Relaxed structures from a DFT study of Ni on In's site at the In core of the perfect 60° dislocation in InP (F-43m)

They can include metastable forms and reference structures, such as a clean host or a free molecule. Learned potentials proposed many of the starting structures, and made any amorphous part.

The defect in the dipole's cell (In287NiP288, charge -2, net moment 1 μB), relaxed in r2SCAN:
576
Lattice="19.6787 -20.5315 -0.9592 23.5939 20.5315 0.4259 0 0 16.707" pbc="T T T"
P 23.943 -3.846 -0.068
In 19.059 -2.977 -0.07
In 26.357 -2.974 -0.062
P 16.717 -3.886 0.04
P 21.717 -7.258 0.124
P 29.097 -7.177 0.13
In 24.125 -6.402 0.089
P 31.587 -3.566 0.071
P 21.506 -17.533 0.217
In 23.963 -16.657 0.207
P 24.135 -14.088 0.226
In 26.581 -13.251 0.229
P 26.645 -10.664 0.19
In 21.776 -9.818 0.202
In 29.08 -9.786 0.213
In 16.908 -6.426 0.21
In 31.525 -6.2 0.184
P 11.423 -0.632 0.238
In 16.766 -16.698 0.294
P 16.935 -14.139 0.349
In 19.329 -13.249 0.271
P 19.377 -10.691 0.265
In 14.614 -9.864 0.406
P 14.553 -7.33 0.413
In 34.188 -2.834 0.419
P 12.238 -10.736 0.543
In 12.066 -3.086 0.455
In 9.829 -6.621 0.647
P 42.134 -0.467 0.578
In 37.316 0.426 0.706
P 7.414 -7.333 0.773
P 9.807 -4.131 0.805
P 37.963 2.938 0.805
In 5.356 -2.933 0.936
P 34.807 -0.351 0.859
In 35.831 7.27 0.906
In 33.439 3.992 0.966
P 33.421 6.52 1.012
P 6.034 -0.445 1.144
In 1.307 0.465 1.105
P 31.089 3.076 1.051
In 31.018 10.679 1.115
In 8.567 0.384 1.166
Ni 31.354 0.931 1.163
P 9.21 2.899 1.195
In 28.654 7.363 1.198
P 28.615 9.889 1.22
In 11.795 3.61 1.276
P 11.773 6.257 1.252
P 26.309 6.418 1.305
In 14.19 7.214 1.316
P 14.21 9.828 1.252
P 21.488 9.811 1.343
In 16.648 10.675 1.321
In 23.887 10.69 1.312
P 16.731 13.254 1.323
In 26.345 14.153 1.306
P 16.86 2.954 1.44
In 26.476 3.866 1.351
P 19.118 6.387 1.379
In 21.525 7.247 1.369
P 23.952 13.249 1.35
In 19.176 14.095 1.366
P 19.405 16.653 1.432
P 26.544 16.703 1.4
In 21.857 17.543 1.442
P 14.926 -0.558 1.467
P 24.118 2.964 1.467
In 19.271 3.821 1.469
P 29.58 -0.249 1.627
In 17.27 0.402 1.627
P 22.156 -0.463 1.716
In 24.523 0.428 1.708
P 20.29 -3.851 2.039
In 22.675 -2.986 1.995
P 27.729 -3.738 2.052
In 15.506 -3.008 2.11
In 30.178 -2.747 2.08
P 25.399 -7.22 2.186
In 20.491 -6.402 2.205
In 27.824 -6.322 2.199
In 20.341 -16.66 2.311
In 22.937 -13.225 2.315
P 23 -10.658 2.29
P 30.281 -10.716 2.312
In 25.423 -9.796 2.271
P 18.112 -7.283 2.298
P 32.737 -7.154 2.294
P 17.927 -17.572 2.362
P 20.521 -14.1 2.351
In 15.773 -13.261 2.446
In 18.181 -9.833 2.357
In 35.21 -6.375 2.447
P 15.801 -10.715 2.481
In 13.364 -6.487 2.514
P 13.227 -3.964 2.522
P 35.403 -3.81 2.489
In 11.046 -9.923 2.646
In 37.909 -2.994 2.567
P 11.018 -7.411 2.717
P 38.584 -0.495 2.69
In 41.012 0.427 2.672
In 6.288 -6.444 2.88
In 8.777 -3.178 2.922
In 36.853 3.863 2.902
P 6.375 -3.907 3.006
In 33.451 0.634 2.995
P 34.478 3.055 3.044
P 36.984 6.407 2.978
In 32.246 7.352 3.111
P 2.438 -0.424 3.194
In 4.907 0.464 3.229
In 29.976 3.977 3.16
P 29.866 6.512 3.237
P 32.217 9.873 3.183
P 9.524 -0.733 3.287
P 5.473 2.995 3.253
In 7.984 3.799 3.278
P 8.103 6.386 3.281
In 10.569 7.196 3.328
In 27.447 10.728 3.324
In 13.008 10.76 3.324
In 13.56 0.256 3.431
P 13.139 2.841 3.387
P 27.669 2.999 3.436
P 15.453 6.37 3.421
In 25.122 7.273 3.398
P 17.864 9.809 3.417
P 25.069 9.828 3.394
In 20.285 10.666 3.433
P 27.481 13.268 3.383
In 22.781 14.113 3.447
In 15.557 3.782 3.497
In 22.911 3.837 3.543
P 22.738 6.395 3.461
In 17.879 7.233 3.459
P 20.365 13.231 3.455
P 23.009 16.671 3.525
In 25.427 17.591 3.501
In 28.186 0.479 3.648
P 20.524 2.967 3.576
P 18.548 -0.457 3.761
P 25.823 -0.445 3.788
In 20.924 0.423 3.773
P 23.956 -3.833 4.106
In 19.062 -2.974 4.107
In 26.373 -2.96 4.103
P 16.719 -3.881 4.217
P 31.624 -3.532 4.232
P 21.724 -7.25 4.298
P 29.108 -7.165 4.302
In 24.131 -6.392 4.261
P 21.509 -17.531 4.394
In 23.966 -16.655 4.384
P 24.137 -14.086 4.402
In 19.334 -13.243 4.444
In 26.584 -13.247 4.404
P 19.381 -10.685 4.441
P 26.65 -10.659 4.365
In 21.78 -9.811 4.376
In 29.085 -9.778 4.384
In 16.913 -6.42 4.386
In 31.537 -6.174 4.351
P 11.422 -0.633 4.416
In 16.776 -16.689 4.455
P 16.942 -14.132 4.521
In 14.623 -9.853 4.58
P 14.557 -7.321 4.59
In 12.065 -3.087 4.632
In 34.265 -2.823 4.575
P 12.247 -10.714 4.72
In 9.828 -6.623 4.824
P 42.133 -0.462 4.766
P 35.047 -0.371 4.8
In 37.468 0.413 4.778
P 7.413 -7.338 4.949
P 9.806 -4.132 4.981
P 37.986 2.943 4.959
In 5.355 -2.934 5.114
In 33.439 4.079 5.122
In 35.85 7.298 5.077
P 33.435 6.588 5.195
P 6.033 -0.445 5.323
In 8.567 0.384 5.344
In 1.306 0.467 5.288
P 31.074 3.242 5.289
In 28.682 7.323 5.345
In 31.019 10.673 5.289
In 31.582 0.755 5.421
P 9.21 2.9 5.372
P 11.773 6.258 5.428
P 14.21 9.83 5.428
P 28.624 9.858 5.388
In 11.795 3.611 5.453
In 26.483 3.864 5.514
P 26.321 6.414 5.478
In 14.19 7.216 5.492
In 21.526 7.248 5.547
P 21.488 9.811 5.521
In 16.648 10.678 5.499
In 23.888 10.689 5.489
P 23.952 13.249 5.529
P 16.728 13.257 5.501
In 19.173 14.097 5.547
In 26.346 14.152 5.484
P 14.926 -0.556 5.645
P 16.862 2.955 5.617
P 24.128 2.96 5.638
In 19.274 3.822 5.646
P 19.119 6.388 5.557
P 19.403 16.656 5.616
P 26.543 16.703 5.579
In 21.854 17.549 5.62
P 29.378 -0.399 5.805
In 17.27 0.403 5.806
P 22.2 -0.453 5.883
In 24.583 0.426 5.854
P 20.297 -3.844 6.214
P 27.705 -3.787 6.228
In 22.683 -2.98 6.169
In 30.152 -2.846 6.24
In 15.507 -3.006 6.287
In 25.417 -9.807 6.446
P 25.386 -7.235 6.361
In 20.497 -6.396 6.38
In 27.811 -6.358 6.373
P 17.925 -17.57 6.532
In 20.34 -16.661 6.487
P 20.519 -14.101 6.526
In 22.935 -13.229 6.491
P 22.995 -10.662 6.466
P 30.28 -10.714 6.486
In 18.188 -9.826 6.534
P 18.118 -7.276 6.474
P 32.735 -7.149 6.467
In 15.789 -13.249 6.62
In 35.208 -6.374 6.627
P 15.808 -10.705 6.656
In 13.365 -6.484 6.692
P 13.227 -3.961 6.699
P 35.404 -3.806 6.679
In 37.908 -2.982 6.748
In 11.049 -9.917 6.825
P 11.019 -7.406 6.895
P 38.571 -0.481 6.878
In 41.007 0.429 6.866
In 33.925 0.609 6.914
In 6.287 -6.448 7.056
In 8.776 -3.179 7.099
In 36.897 3.887 7.055
P 37.002 6.426 7.147
P 6.374 -3.91 7.183
P 34.518 3.108 7.184
In 32.25 7.366 7.301
P 2.437 -0.422 7.377
In 4.906 0.465 7.407
P 5.473 2.996 7.431
In 29.929 4.024 7.391
P 29.863 6.547 7.441
P 32.218 9.885 7.367
P 9.522 -0.734 7.465
In 7.984 3.8 7.455
P 8.103 6.387 7.457
In 10.569 7.197 7.503
In 27.455 10.711 7.49
In 13.007 10.763 7.499
In 13.558 0.257 7.607
P 13.138 2.841 7.564
P 27.647 3.009 7.628
P 15.452 6.371 7.597
P 22.744 6.392 7.636
In 17.878 7.234 7.635
In 25.13 7.269 7.572
P 17.863 9.81 7.594
P 25.073 9.824 7.569
In 20.284 10.667 7.61
P 20.364 13.232 7.633
P 27.484 13.255 7.556
In 22.779 14.115 7.624
In 15.557 3.783 7.673
In 22.919 3.834 7.715
P 23.007 16.673 7.702
In 25.425 17.593 7.678
P 20.531 2.967 7.751
P 18.563 -0.453 7.932
In 20.945 0.423 7.939
In 28.166 0.506 7.861
P 25.82 -0.453 7.981
P 23.954 -3.836 8.283
In 19.064 -2.972 8.282
In 26.371 -2.972 8.278
In 24.13 -6.396 8.437
P 16.721 -3.879 8.393
P 31.588 -3.557 8.418
P 26.646 -10.665 8.542
P 21.722 -7.251 8.475
P 29.099 -7.181 8.481
In 31.527 -6.201 8.532
P 21.507 -17.531 8.57
In 16.783 -16.689 8.629
In 23.964 -16.656 8.561
P 24.135 -14.088 8.579
In 26.581 -13.252 8.581
In 19.336 -13.244 8.621
P 19.381 -10.685 8.618
In 21.78 -9.812 8.553
In 29.082 -9.79 8.563
In 16.913 -6.419 8.562
P 11.42 -0.632 8.593
P 16.944 -14.131 8.698
In 14.623 -9.854 8.756
P 14.558 -7.321 8.766
In 12.066 -3.086 8.809
In 34.214 -2.868 8.753
P 12.246 -10.719 8.896
In 9.829 -6.622 9.002
P 42.129 -0.462 8.954
P 34.961 -0.388 9.009
In 37.429 0.429 8.953
P 7.414 -7.335 9.128
P 37.983 2.951 9.131
P 9.807 -4.132 9.159
In 35.851 7.291 9.249
In 5.355 -2.934 9.29
In 33.451 4.044 9.292
P 33.439 6.56 9.369
P 6.029 -0.445 9.503
In 8.563 0.384 9.521
In 1.303 0.467 9.471
P 9.208 2.899 9.549
P 31.076 3.228 9.492
In 28.672 7.337 9.545
In 31.018 10.677 9.472
In 11.794 3.61 9.629
P 11.772 6.258 9.604
P 14.208 9.831 9.603
P 28.621 9.868 9.574
In 26.471 3.865 9.72
P 19.119 6.388 9.732
P 26.317 6.415 9.662
In 14.189 7.216 9.668
In 21.527 7.247 9.72
P 21.489 9.811 9.696
In 16.647 10.678 9.677
In 23.889 10.689 9.663
P 23.952 13.249 9.704
P 16.727 13.258 9.68
In 19.172 14.099 9.725
In 26.346 14.151 9.653
P 14.929 -0.556 9.818
P 16.863 2.955 9.791
P 24.121 2.956 9.821
In 19.275 3.821 9.819
P 19.4 16.659 9.795
P 26.542 16.703 9.753
In 21.853 17.549 9.799
P 29.322 -0.417 10.042
In 17.273 0.403 9.976
In 24.575 0.423 10.041
P 22.195 -0.457 10.063
In 22.681 -2.984 10.346
In 31.424 0.866 10.316
P 20.295 -3.846 10.391
P 27.693 -3.795 10.41
In 30.139 -2.876 10.446
P 25.381 -7.239 10.54
In 15.508 -3.006 10.463
P 22.993 -10.665 10.644
In 25.415 -9.812 10.623
P 32.731 -7.155 10.649
In 20.496 -6.397 10.558
In 27.806 -6.368 10.553
P 17.922 -17.573 10.709
In 20.338 -16.663 10.664
P 20.517 -14.102 10.704
In 22.934 -13.231 10.668
P 30.279 -10.72 10.666
In 18.189 -9.825 10.711
P 18.116 -7.276 10.651
In 15.795 -13.244 10.799
P 15.808 -10.702 10.833
In 35.204 -6.378 10.804
In 13.365 -6.485 10.868
P 13.228 -3.962 10.875
P 35.388 -3.804 10.857
In 37.9 -2.986 10.926
In 11.05 -9.921 11.002
In 40.978 0.429 11.04
P 11.02 -7.409 11.072
P 38.523 -0.475 11.057
In 6.288 -6.444 11.234
In 34.015 0.67 11.164
In 36.928 3.905 11.238
In 8.777 -3.178 11.275
P 37.006 6.438 11.327
P 6.375 -3.907 11.359
P 34.541 3.153 11.378
In 32.259 7.355 11.478
P 32.221 9.875 11.543
P 9.525 -0.734 11.64
P 2.428 -0.423 11.56
In 4.9 0.464 11.587
P 5.468 2.995 11.609
In 7.981 3.797 11.633
In 29.941 4.029 11.632
P 8.101 6.384 11.634
P 29.866 6.548 11.632
P 13.139 2.841 11.739
In 10.568 7.192 11.681
P 25.069 9.826 11.745
In 27.445 10.729 11.666
In 13.007 10.756 11.678
P 27.482 13.268 11.731
In 13.562 0.257 11.782
P 27.651 3.009 11.821
In 15.558 3.782 11.848
P 15.453 6.371 11.773
P 22.738 6.391 11.812
In 17.878 7.235 11.811
In 25.12 7.271 11.752
P 17.863 9.811 11.771
In 20.285 10.668 11.786
P 20.363 13.234 11.811
In 22.78 14.115 11.801
P 20.524 2.965 11.927
In 22.91 3.834 11.896
P 23.005 16.673 11.881
In 25.425 17.591 11.854
P 18.552 -0.458 12.107
In 20.931 0.421 12.113
In 28.136 0.504 12.135
P 25.797 -0.459 12.178
P 23.947 -3.84 12.461
In 19.062 -2.975 12.46
In 26.363 -2.977 12.466
In 24.126 -6.4 12.617
P 16.719 -3.883 12.57
P 31.575 -3.566 12.61
In 23.957 -16.66 12.739
P 26.643 -10.669 12.719
In 21.778 -9.815 12.731
In 29.08 -9.795 12.742
P 21.719 -7.254 12.653
P 29.094 -7.186 12.661
In 16.911 -6.423 12.739
In 31.521 -6.21 12.715
P 21.496 -17.535 12.751
In 16.791 -16.691 12.81
P 24.131 -14.091 12.757
In 26.579 -13.255 12.759
In 19.335 -13.245 12.799
P 19.379 -10.687 12.795
P 11.424 -0.632 12.767
P 16.943 -14.133 12.877
In 14.619 -9.859 12.934
P 14.555 -7.326 12.943
In 34.195 -2.888 12.942
In 12.067 -3.086 12.986
P 12.242 -10.729 13.074
P 42.09 -0.455 13.139
In 9.83 -6.622 13.178
P 34.944 -0.409 13.237
In 37.419 0.427 13.165
P 7.414 -7.336 13.304
P 9.808 -4.131 13.335
P 37.992 2.946 13.312
In 35.842 7.279 13.433
In 5.357 -2.933 13.466
In 33.411 4.018 13.501
P 33.431 6.538 13.55
In 1.278 0.465 13.65
In 31.02 10.675 13.647
P 6.036 -0.446 13.675
In 8.569 0.384 13.697
P 9.21 2.9 13.725
P 31.082 3.102 13.694
In 28.652 7.365 13.714
P 28.614 9.89 13.745
In 11.795 3.61 13.806
P 11.773 6.258 13.783
P 26.31 6.416 13.837
In 14.191 7.214 13.845
P 14.21 9.829 13.781
In 23.887 10.689 13.839
In 26.346 14.153 13.833
In 26.469 3.864 13.915
P 19.117 6.386 13.908
In 21.524 7.246 13.898
P 21.488 9.809 13.871
In 16.647 10.681 13.854
P 23.953 13.248 13.879
P 16.725 13.264 13.86
In 19.171 14.102 13.902
P 26.545 16.703 13.929
P 14.926 -0.558 13.995
P 16.86 2.953 13.968
P 24.114 2.961 13.999
In 19.271 3.82 13.997
P 19.393 16.665 13.975
In 21.848 17.551 13.977
P 22.169 -0.462 14.238
In 17.27 0.401 14.153
In 24.54 0.427 14.222
P 29.331 -0.399 14.275
In 22.677 -2.986 14.526
P 20.291 -3.849 14.569
P 27.689 -3.794 14.59
In 15.507 -3.008 14.64
In 30.131 -2.853 14.639
P 25.379 -7.241 14.718
In 20.494 -6.4 14.736
In 27.803 -6.365 14.732
In 20.327 -16.667 14.846
In 22.93 -13.234 14.846
P 22.991 -10.668 14.821
P 30.279 -10.718 14.845
In 25.413 -9.814 14.801
P 18.114 -7.279 14.828
P 32.733 -7.157 14.828
P 17.907 -17.577 14.9
P 20.513 -14.106 14.883
In 18.187 -9.827 14.888
In 15.792 -13.246 14.978
P 15.806 -10.704 15.011
In 13.365 -6.486 15.045
In 35.203 -6.37 14.988
P 35.381 -3.794 15.049
P 13.227 -3.963 15.052
In 37.891 -2.98 15.109
In 31.311 0.91 15.095
In 11.05 -9.921 15.179
P 11.02 -7.409 15.249
In 40.938 0.428 15.239
P 38.466 -0.462 15.29
In 6.288 -6.444 15.409
In 34.025 0.653 15.401
In 36.943 3.902 15.421
P 6.375 -3.907 15.536
In 8.777 -3.178 15.452
P 34.565 3.137 15.549
P 37.005 6.434 15.508
P 2.438 -0.426 15.721
In 32.254 7.358 15.653
P 32.222 9.878 15.719
P 9.525 -0.733 15.817
In 4.907 0.464 15.757
P 5.471 2.995 15.783
In 7.984 3.799 15.809
In 29.938 4.092 15.752
P 8.102 6.385 15.812
P 29.848 6.597 15.795
In 27.444 10.73 15.848
P 13.139 2.84 15.917
In 10.569 7.194 15.859
In 25.119 7.276 15.929
P 17.864 9.808 15.945
P 25.067 9.829 15.923
In 13.008 10.756 15.855
P 27.481 13.269 15.91
In 13.561 0.256 15.96
P 27.669 2.991 15.989
In 15.557 3.781 16.026
P 15.453 6.369 15.951
P 22.736 6.392 15.99
In 17.878 7.232 15.987
In 20.286 10.665 15.961
P 20.367 13.23 15.982
In 22.782 14.113 15.975
In 25.428 17.589 16.029
P 20.52 2.965 16.105
In 22.906 3.835 16.077
P 23.01 16.669 16.051
P 18.547 -0.46 16.286
In 20.924 0.421 16.294
In 28.068 0.449 16.342
P 25.727 -0.471 16.357
